When a substitutional Mg impurity at the Ga site in ZnInGaO$_4$ (zinc indium gallium oxide) [R3m] (ordered model, q = -1) is calculated with HSE06 (partly with r2SCAN force constants) + T-matrix (remark: not checked against measurements; the defect's scattering is probably a little low; a charged defect's resonance can depend on the cell's size; the real, disordered material conducts heat much less well), the frequency of the lowest phonon-scattering resonance, sharp or broad, determined from scattering phase shifts is 2.7 THz.
We ran PBEsol (partly with r2SCAN force constants) + T-matrix on H on C's site in 3C-SiC [F-43m] (charge +1, H relaxed off the site, like an interstitial beside a vacancy) (remark: not checked against measurements; the defect's scattering is probably a little low; a charged defect's resonance can depend on the cell's size; from a small supercell, whose images affect the defect strongly) and found that its frequency of the lowest phonon-scattering resonance, sharp or broad, determined from scattering phase shifts is 4.6 THz.
We ran HSE06 (partly with r2SCAN force constants) + T-matrix on an interstitial N atom in zinc-blende BP (charge state -1) (remark: not checked against measurements; from a small supercell, whose images affect the defect strongly; rough, as an atom is too loosely held to be harmonic) and found that its frequency of the lowest phonon-scattering resonance, sharp or broad, determined from scattering phase shifts is 1.9 THz.
When an interstitial B atom in cubic diamond (C) (charge state -1) is calculated with r2SCAN + T-matrix (remark: not checked against measurements), the frequency of the lowest phonon-scattering resonance, sharp or broad, determined from scattering phase shifts is 12 THz.
We ran r2SCAN + T-matrix on a substitutional Bi impurity at the Mg site in MgO (magnesium oxide) (charge state +3) (remark: not checked against measurements; the defect's scattering is probably a little low; a charged defect's resonance can depend on the cell's size) and found that its frequency of the lowest phonon-scattering resonance, sharp or broad, determined from scattering phase shifts is 3.9 THz.